{"formula": "orthorhombic CrYGeO₅", "sg": "Pbam", "xc": "r²SCAN+U", "closest Ge–O contact distance [Å]": 1.75, "closest Cr–O contact distance [Å]": 1.96, "closest Y–O contact distance [Å]": 2.28}